Simulation summary

- Mg5Zn3O8 (space group Pm): PBEsol average nearest-neighbor distance around Zn (CN = 4) 1.982 Å, average nearest-neighbor distance around Mg (CN = 4) 1.973 Å
- Pt₃Cu₅ (space group #65), Li replacing Cu (site 1 of 3), 1 out of 20: r²SCAN+SOC (remark: doubtful: it includes the strain energy of another functional's geometry) energy of substitution -0.5 eV
- CuTa₂O₆ (copper(II) tantalate) (space group #44): PBEsol formation energy -2.3 eV atom⁻¹
- InGa2P3 (space group C2/m), (100) surface, 11.9 Å film: r²SCAN+D3(BJ) E_vac − E_CBM 4.1 eV